NaLiRaSnTe4 [No. 82] was studied in PET-MAD-S 1.6 (machine-learned potential), where its lowest optical phonon at the zone centre (negative if imaginary) equals 34.68 cm⁻¹.
Zn3Be2S4Se [No. 119] was studied in SevenNet-l3i5+D3(BJ) (machine-learned potential), where its lowest optical phonon at the zone centre (negative if imaginary) equals 70.77 cm⁻¹.
dibarium trisilicate (Ba2Si3O8) [No. 4] (+1.5% biaxial strain in the (001) plane) was studied in GGA-PBEsol, where its lowest optical phonon at the zone centre (negative if imaginary) equals 40.40 cm⁻¹, its mean electronic relative permittivity equals 2.849 and its long-wavelength refractive index (mean over directions) equals 1.688. As measured, unstrained Ba2Si3O8 (P21/c) has a refractive index of 1.62 (at 589 nm, least principal value).
Pd7Ge [No. 225] was studied in PET-OMat-S (machine-learned potential), where its lowest optical phonon at the zone centre (negative if imaginary) equals -28.84 cm⁻¹.
Within SevenNet-l3i5 (machine-learned potential), Zr3Ni2Cu [Cmmm] is found to have a lowest optical phonon at the zone centre (negative if imaginary) of -68.88 cm⁻¹.
Ba2CdPBi [No. 36] was studied in MACE-MPA-0+D3(BJ) (machine-learned potential), where its lowest optical phonon at the zone centre (negative if imaginary) equals 36.22 cm⁻¹.
Within r²SCAN, Hg2Zn5Te7 [No. 119] is found to have a lowest optical phonon at the zone centre (negative if imaginary) of 13.84 cm⁻¹.
Within MACE-MPA-0+D3(BJ) (machine-learned potential), BaCaTi2O6 [No. 25] (on the lattice of BaSrTi2O6) is found to have a lowest optical phonon at the zone centre (negative if imaginary) of -63.22 cm⁻¹.
Within rVV10, C4H8N2Te4 [No. 12] is found to have a lowest optical phonon at the zone centre (negative if imaginary) of 25.38 cm⁻¹.
Within GGA-PBEsol, Ta2Mo5 [No. 12] is found to have a lowest optical phonon at the zone centre (negative if imaginary) of 111.5 cm⁻¹.
Within PET-MAD-S 1.6 (machine-learned potential), Rh4Zn3As [No. 139] is found to have a lowest optical phonon at the zone centre (negative if imaginary) of 104.1 cm⁻¹.
RbUO3Cl [No. 11] (+3% uniaxial strain along [100]) was studied in GGA-PBEsol, where its lowest optical phonon at the zone centre (negative if imaginary) equals 37.27 cm⁻¹, its mean electronic relative permittivity equals 3.596 and its long-wavelength refractive index (mean over directions) equals 1.896.
LaY2Ni4Zn2 [No. 12] was studied in MACE-MPA-0 (machine-learned potential), where its lowest optical phonon at the zone centre (negative if imaginary) equals 66.83 cm⁻¹.
MnInAl2 [I4/mmm] was studied in GGA-PBEsol, where its lowest optical phonon at the zone centre (negative if imaginary) equals 111.4 cm⁻¹.
Within HSE06, magnesium boron nitride (Mg3BN3) [No. 123] is found to have a lowest optical phonon at the zone centre (negative if imaginary) of 151.8 cm⁻¹.
Within HSE06, BaNiPb2 [No. 63] is found to have a lowest optical phonon at the zone centre (negative if imaginary) of 28.30 cm⁻¹.
Within GGA-PBEsol, SrCa2Sn4 [No. 71] is found to have a lowest optical phonon at the zone centre (negative if imaginary) of 30.14 cm⁻¹.
K2SBr3F3 [No. 42] was studied in SevenNet-0 (machine-learned potential) (remark: doubtful: it relaxed to a cell whose proportions differ from the given one's by over 8%), where its lowest optical phonon at the zone centre (negative if imaginary) equals -59.16 cm⁻¹.
KNaTa2O6 [No. 38] (+3% biaxial strain in the (100) plane, other dimensions held) was studied in GGA-PBEsol, where its lowest optical phonon at the zone centre (negative if imaginary) equals 62.60 cm⁻¹, its mean electronic relative permittivity equals 4.903 and its long-wavelength refractive index (mean over directions) equals 2.214.
Within PET-OMat-S (machine-learned potential), Ti5Tl3 [No. 65] is found to have a lowest optical phonon at the zone centre (negative if imaginary) of 45.84 cm⁻¹.
NdZnIn3 [No. 107] was studied in PET-OMat-S (machine-learned potential), where its lowest optical phonon at the zone centre (negative if imaginary) equals 17.53 cm⁻¹.
MgZrIn [P4/nmm] was studied in PET-MAD-S 1.6 (machine-learned potential), where its lowest optical phonon at the zone centre (negative if imaginary) equals 50.71 cm⁻¹.
Ti2PtAl3 [P63/mmc] was studied in MACE-MPA-0 (machine-learned potential), where its lowest optical phonon at the zone centre (negative if imaginary) equals 60.19 cm⁻¹.
Within GGA-PBEsol, LaHgGa [P63/mmc] is found to have a lowest optical phonon at the zone centre (negative if imaginary) of -131.5 cm⁻¹.